{"formula": "tetragonal Pd-Mg compound Pd3Mg", "sg": "I4/mmm, tetragonal", "xc": "SCAN", "calculated energy band gap [eV]": 0.0}
{"formula": "cubic Li3AsSe4", "sg": "P-43m, cubic", "xc": "PBEsol+D3(BJ)", "remark": "doubtful: the gap is so narrow that the bands may be crossed or inverted", "calculated energy band gap [eV]": 0.1}
{"formula": "monoclinic vanadium molybdenum manganese silicide (VMo2Mn6Si3)", "sg": "C2/m, monoclinic", "xc": "HSE06", "calculated energy band gap [eV]": 0.0}
{"formula": "T′-type La326", "xc": "vdW-DF3-opt2", "calculated energy band gap [eV]": 0.0}
{"formula": "hexagonal calcium aluminum arsenide (CaAl2As2)", "sg": "P63/mmc, hexagonal", "case": "at the lattice parameters of CaTl2As2", "xc": "evGW0@r2SCAN", "calculated energy band gap [eV]": 0.5}
{"formula": "tetragonal gold gallium selenide (AuGaSe2)", "sg": "P-4m2, tetragonal", "case": "at the lattice parameters of AgGaSe2", "xc": "r2SCAN0", "calculated energy band gap [eV]": 0.8}
{"formula": "MgIn2AlSn2", "sg": "Ibam", "xc": "SOGGA11", "calculated energy band gap [eV]": 0.0}
{"formula": "rhombohedral sodium lithium oxide (NaLi5O6)", "sg": "R32, rhombohedral", "xc": "HSE06", "calculated energy band gap [eV]": 3.9}
{"formula": "β-cesium lead bromide", "xc": "HSE06", "calculated energy band gap [eV]": 2.6}
{"formula": "rhombohedral ordered In0.2Al0.8P0.8As0.2", "sg": "R3m, rhombohedral", "xc": "HSE12", "calculated energy band gap [eV]": 2.2}
{"formula": "C2N2S", "sg": "Pbca", "case": "+3% biaxial strain in the (100) plane, other dimensions held", "xc": "RS-DDH", "calculated energy band gap [eV]": 6.9}
{"formula": "trigonal strontium lanthanum platinum phosphide (SrLaPt2P2)", "sg": "P-3m1, trigonal", "case": "under biaxial strain of +2% in the (0001) plane", "xc": "HSE06", "calculated energy band gap [eV]": 0.0}
{"formula": "monoclinic C5H10N2O5", "sg": "C2/c, monoclinic", "case": "pressure: 0.5 GPa", "xc": "DD-r2SCANH", "calculated energy band gap [eV]": 8.9}
{"formula": "hcp Ar", "sg": "P63/mmc", "xc": "HSE06+D3", "calculated energy band gap [eV]": 10.2, "expt.": "Ar (solid): band gap 14.2 eV (direct)"}
{"formula": "tetragonal magnesium acetylide", "sg": "P42/mnm, tetragonal", "case": "under biaxial strain of -0.75% in the (110) plane", "xc": "r2SCAN50", "calculated energy band gap [eV]": 6.5}
{"formula": "rhombohedral MgGa2GeO6", "sg": "R-3, rhombohedral", "xc": "HSE06", "calculated energy band gap [eV]": 5.3}